DFT results

Cu2O(100) with 5.6 bridging OH per nm² (a model of copper's native oxide), carrying the product of Ru(EtCp)2 → C14H17Ru* + H* (by C-H scission, and then H2O leaves to the gas, taking the surface's OH with it), reaction Ru(EtCp)(C7H8)* + H2 → RuH(C7H8)* + EtCpH, 1.43 nm² surface unit cell, gas-phase pressure of 10 Pa
functional: transition-state theory on r2SCAN+rVV10
remark: not checked against measurements; the precursor's own reaction is doubtful; the reference surface relaxed to a lower form; the surface rearranged as it relaxed
log10 of the rate coefficient for desorption of the gaseous product in s⁻¹ at 250 °C: 11.2
decadic logarithm of the reaction probability per incident molecule at 250 °C: -20.8

SiGe cluster model GeH(SiH₃)₂-H undergoing Ge-H oxidation by H₂O₂ in water, concerted oxidation with 3 additional explicit waters, etchant concentration 1 mol L⁻¹
functional: r2SCAN-D4/SMD//B3LYP-D4
remark: this method missed its lab check; B3LYP-D4 and ωB97M-V disagree, so the saddle may be misplaced; ωB97M-V's barriers for Ge and SiGe are far above those from measured etch rates
free energy of activation ΔG_act (25 °C, max. rise from reactants or any prior minimum): 87.8 kJ/mol
base-10 logarithm of the per-bond Eyring rate in s⁻¹ at 25 °C and an etchant concentration of 1 mol L⁻¹: -2.6

GaP (space group F-43m), P vacancy at the coherent twin boundary on (111), a rotation twin, charge +1
functional: HSE06 on r2SCAN geometries (VASP)
remark: not checked against measurements; uncertain by about 0.005 eV from the potential step across the fault
dopant segregation energy at the site closest to the fault plane, taken from the side of the polar fault with the lower dopant energy, negative values meaning segregation is favored: -0.017 eV
minimum segregation energy over sites near the planar fault, for the side of the polar fault on which the defect has the lower energy, negative if bound to the fault: -0.051 eV

Mo(110), with half a layer of O in threefold hollows (2×1), C atom (in C3H9Si; bonded to 3 H and Si; one of 3 alike) of reacted SiMe3Cl (split into C3H9Si (on O) and Cl (on Mo)), coverage 0.89 per nm²
functional: RPBE ΔSCF on r2SCAN+rVV10 geometries
remark: not checked against measurements; other products may be lower
C 1s core-level shift (CLS) referenced to C with 3 H and one Si as neighbors in the free chlorotrimethylsilane molecule, with the adsorbate-free substrate's work function added: -1.09 eV

Ru(0001) clean surface, reaction N2H4 → NHNH2* + H* (dissociative adsorption), cell cross-section 1.01 nm² parallel to the surface
functional: rev-vdW-DF2//r2SCAN+rVV10
remark: not checked against measurements
pre-reaction adsorption energy, negative when bound: -1.72 eV
ΔE_rxn from the separated reactants to the product: -2.45 eV

O⁺ fragment ion production via e⁻ + RuO₂Br → RuOBr + O⁺ + 2e⁻ in the gas phase
functional: r2SCAN-D4//ωB97X-D3(BJ)
remark: not checked against measurements; a ground state's spin is unsure
Eth (thermochemical, 0 K): 19.04 eV

Ni adatom on Al-terminated D513 Ni2Al3(0001), lowest-energy termination, no surface reconstruction
functional: RPBE + transition-state theory with r2SCAN vibrations
remark: the same calculation in r2SCAN missed its lab check on pure metals' adatoms; this ideal face wouldn't be stable in equilibrium
common logarithm of the diffusion coefficient of the individual defect in cm²/s at 300 °C: -13.9
log₁₀ δD (surface mass transport, cm³/s, 100 °C, stoichiometric): -35.8
log₁₀ δD (surface mass transport, cm³/s, 300 °C, stoichiometric): -26.7
log₁₀ δD (surface mass transport, cm³/s, 400 °C, stoichiometric): -24.1

gas-phase dissociative electron attachment e⁻ + MoCl(PMe3)2 → Mo(PMe3)2⁻ + Cl
functional: r2SCAN-D4//ωB97X-D3(BJ)
remark: not checked against measurements; a ground state's spin is unsure
Eth (thermochemical, 0 K): 4.95 eV

the gas-phase dissociation SiBr(OMe)3⁺ → Si(OMe)3⁺ + Br
functional: ωB97M-V//ωB97X-D3(BJ)
remark: not checked against measurements
dissociation energy at 0 K: 0.57 eV

the gas-phase dissociation CoCl(CO)3⁻ → Co(CO)3⁻ + Cl
functional: ωB97M-V//ωB97X-D3(BJ)
remark: not checked against measurements; far from the other functionals; the double hybrid and the other functionals disagree
dissociation energy at 0 K: 4.04 eV

amorphous oxide with a metal composition of In:Ga:Zn = 5:1:3, Zn atom (neighbours O at 1.95, 1.98, 2.00 and 2.01 Å; H at 1.79 Å; nearest metal Ga at 2.84 Å; 1.79 Å from the defect) at interstitial H (charge 0; as H on metal; nearest metals Zn at 1.8 Å, In at 2.0 Å, In at 2.7 Å, Zn at 2.9 Å and Zn at 3.6 Å)
functional: HSE06 on r2SCAN geometries
remark: a learned potential made the glass; the structure isn't a minimum in HSE06; the isotropic part lacks core polarization; this form is never the stable one in HSE06
isotropic ⁶⁷Zn hyperfine coupling constant: -54.4 MHz
⁶⁷Zn hyperfine tensor eigenvalue closest to zero: -41.9 MHz
intermediate-magnitude principal value of the ⁶⁷Zn hyperfine tensor: -52.0 MHz
principal ⁶⁷Zn hyperfine coupling constant of largest magnitude: -69.5 MHz

gas-phase reaction Hf(NMe2)3(Me-amd) → Hf(NMe2)2(Me-amd) + NMe2, Me-amd: N,N'-dimethylacetamidinato
functional: ωB97M-V//PBE0-D3(BJ)
remark: not checked against measurements
bond dissociation energy at 298 K (as an enthalpy): 391.6 kJ/mol
reaction Gibbs energy, ΔrG, at T = 298 K and p = 1 bar: 331 kJ/mol
reaction Gibbs energy, ΔrG, at T = 500 K and p = 1 bar: 289 kJ/mol
reaction Gibbs energy, ΔrG, at T = 700 K and p = 1 bar: 249 kJ/mol

O at an interstitial site in amorphous In-Ga-Zn oxide (In:Ga:Zn = 1:1:2 at. ratio), local structure when q = 0: peroxide unit, O–Zn/O–In = 2.01/2.17 Å for one O and 1.97/2.29 Å for the other, EC − EF = 0, energy referred to ½O₂
functional: DD-PBE0
remark: a learned potential made the glass; not checked against measurements, and a related check on crystals missed; one site in one model
formation energy in charge state 0: 0.52 eV

neutral Si–O bond hydrolysis in SiF₃–OSiH₃ (SiO₂ cluster model) in water, 3 additional explicit water molecules, pure water, associative mechanism
functional: ωB97M-V/SMD//B3LYP-D4
remark: this method missed its lab check
free energy of activation ΔG_act (25 °C, max. rise from reactants or any prior minimum): 28.0 kJ/mol
log₁₀(k_TST/s⁻¹) per bond (pure H₂O, 25 °C): 7.9

amorphous In-Ga-O with In:Ga = 3:1, H atom (of a hydroxyl; nearest O at 0.995 and 1.68 Å; its O has In at 2.14 Å (which has 6 O), In at 2.25 Å (6 O), In at 2.27 Å (6 O)) at an O vacancy holding two H (charge +2; as one H on metal and a hydroxyl; the missing O was bonded to 1 In and 2 Ga; nearest metals In at 1.8 Å, Ga at 1.8 Å, Ga at 2.7 Å, Ga at 2.9 Å and Ga at 3.5 Å)
functional: LAK on r2SCAN geometries
remark: such values missed their lab check, which had only other elements; a learned potential made the glass
²H C_Q: 0.199 MHz
EFG asymmetry parameter η: 0.02

the reaction AlH(CH3)2F* → AlH(CH3)2* + F* on Al-terminated RuAl(100)
functional: harmonic transition-state theory on rev-vdW-DF2
remark: this method missed its lab check on barriers
log10 of the forward rate constant in s⁻¹ at 200 °C: 7.4
log10 of the forward rate constant in s⁻¹ at 300 °C: 8.3
log10 of the forward rate constant in s⁻¹ at 400 °C: 9.0
log10 of the site-normalized backward rate constant in s⁻¹ at unit coverages, 300 °C: 10.3

Ir on Mo's site in free-standing monolayer 2H-MoSe2
functional: r2SCAN+rVV10
remark: a lower bound, as the guest's own compounds aren't counted; not checked against measurements
E_form of the neutral defect, Mo-rich, Ir reference: fcc bulk: 3.41 eV
E_form of the neutral defect, Se-rich, Ir reference: fcc bulk: 1.37 eV

ruthenium monosilicide (space group Pm3̄m, No. 221), complex of one Ru atom on an Si site and one Si vacancy
functional: RPBE
remark: the same calculation in r2SCAN missed its lab check on diffusion in compounds; uses lower magnetic states in which it wasn't relaxed
E_f,eff (300 °C, stoichiometric composition): 4.72 eV

clean W(110) surface, reaction AlMe3 → C3H8Al* + H* (by C-H scission; AlMe3 = trimethylaluminium) at a full inhibitor layer of butanethiol (bound by BuSH → C4H9* + S* + ½ H2; 2.7 per nm²), 1.48 nm² surface unit cell, gas-phase pressure of 10 Pa
functional: transition-state theory on r2SCAN+rVV10
remark: not checked against measurements; the inhibitors move aside, over an unknown barrier; with estimated vibrations
Arrhenius activation energy of the surface reaction starting from the adsorbed state at 250 °C: 1.26 eV
log10 of the first-order pre-exponential factor for reaction of the adsorbed species in s⁻¹ at 250 °C: 13.1
decadic logarithm of the rate coefficient in s⁻¹ for reaction out of the adsorbed state at 250 °C: 0.9
base-10 logarithm of the reverse rate coefficient in s⁻¹ at 250 °C: -3.2
decadic logarithm of the reaction probability per incident molecule at 250 °C: -9.0

Br⁺ fragment ion production via e⁻ + GaOBr → GaO + Br⁺ + 2e⁻ in the gas phase
functional: PBE0-D3(BJ)//ωB97X-D3(BJ)
remark: not checked against measurements
Eth (thermochemical, 0 K): 14.87 eV

non-crystalline MgAl₂O₄, reaction Mg-O + H2O → Mg-OH + H-O of one molecule with one Mg-O bond, single typical site, bond length 2.05 Å, first shell of target Mg: 5 O, of leaving O: 3 Al and 1 Mg, angles to the bond at O: 96°, 111°, 114°
functional: r2SCAN on r2SCAN+rVV10 geometries
remark: the same calculation in r2SCAN+rVV10 missed its lab check on reaction energies; a learned potential made the glass; other bonds change too; the search is unsure in glasses with a metal; the attacked bond doesn't fully break
ΔrE relative to the infinitely separated molecule and glass, negative if exoergic: 0.84 eV

SiO₂(101)-supported Mo_4 (α-cristobalite phase, 2.4 –OSiMe3 and 2.4 –OH per nm² of surface), before reaction with the surface
functional: HSE06+D3(BJ)//r2SCAN+rVV10
remark: the same calculation in r2SCAN+rVV10 missed its lab check; may include a change of the surface itself; an atom lies within the surface; rests on an intact structure that is metastable against reacting with the surface; the program warned about an electronic state; the flat form may be barely stable, or a saddle; the flat form isn't level
energy of the heaped or upright form less the flat-lying form: -0.69 eV

reactant complex of the gas-phase abstraction Al(N(CH3)2)3 + OH → Al(CH3NCH2)(N(CH3)2)2 + H2O, spin doublet
functional: ωB97X-D3(BJ)
d(C–H) for the bond broken by the reaction: 1.10 Å
C-H Mayer bond order (bond broken by the reaction): 0.95
separation of the oxygen and hydrogen atoms between which the reaction forms a bond: 2.59 Å
Mayer bond order for the oxygen–hydrogen bond established in the course of the reaction: 0.00

CHNH on Al/Rh-terminated RhAl(110)
functional: rev-vdW-DF2
remark: this method missed its lab check
formation energy w.r.t. CH₄(g) + NH₃(g) + H₂(g): 1.26 eV

gas-phase reaction HfCpCl3 + SiH(NH2)3 → HfHCl3 + Si(NH2)3(cyclo[CHCHCHCHCH]), second reactant: a molecular model of a hydride on nitride; surface modeled: silicon nitride
functional: PBE0-D3(BJ)//ωB97X-D3(BJ)
remark: not checked against measurements
ΔrH(298 K): 188.5 kJ/mol

rhenium (space group P6₃/mmc, No. 194), slip by 1/3[21̄1̄0] on the (0001) plane
functional: LDA on r2SCAN geometries
remark: not checked against measurements
γ_usf with in-plane atomic positions held fixed and relaxation along the plane normal: 1630 mJ/m²

reaction AlH₂(OH₂)(g) + e⁻ → AlH₂⁻(g) + H₂O(g)
functional: CCSD(T)//ωB97X-D3(BJ)
remark: not checked against measurements
Eth (thermochemical, 0 K): -0.50 eV

gas-phase reaction Ge2H6 + H2O → GeH3(OH) + GeH4
functional: CCSD(T)//PBE0-D3(BJ)
remark: not checked against measurements; the barrier from the reactants' complex may be much higher
apparent enthalpy barrier of the single step at 298 K, relative to infinitely separated reactants: 200.9 kJ/mol

gas-phase dissociation GeCl4(NHMe2) → GeCl4 + HNMe2
functional: B2GP-PLYP-D3(BJ)//ωB97X-D3(BJ)
remark: not checked against measurements
BDE at 0 K: 0.37 eV

amorphous Al2O3 with 7.2 OH per nm², reaction OH* + HCOOH → O2CH* + H2O, 1.11 nm² cell
functional: ωB97M-V//r2SCAN+rVV10
remark: not checked against measurements; one patch of a glass that a learned potential made; the slab has a lower form
adsorbed-product state energy with respect to the isolated reactants: -1.30 eV

a shorted capacitor of wurtzite AlN (0001) between Al(111) electrodes, 8 cation planes thick, fcc Al strained to fit the film, abrupt single-domain model, at the interface that the polarization points away from
functional: r2SCAN+rVV10
remark: not checked against measurements; an electrode reconstructed
areal density of contacts between nitrogen in the film and aluminum in the electrode: 12.0 per nm²
closest N(film)···Al(electrode) contact: 1.91 Å
mean contact distance d(N_film–Al_electrode): 1.93 Å
areal density of Al(film)–Al(electrode) contacts: 1.7 per nm²
closest-contact distance d_min from film-side Al to electrode-side Al: 2.90 Å
⟨d⟩ of Al(film)–Al(electrode) contacts: 2.90 Å

[Au(C₂H₄NO₂)(H₂O)](aq), linear, singlet, ligand bound by 1 amine N; ligand, in any protonation state: glycinate
functional: B3LYP-D4/C-PCM with no outer waters
bond distance d(O–H) for the H with the most positive atomic charge: 0.974 Å
zero-point energy correction: 250.2 kJ/mol
coordination number of Au: 2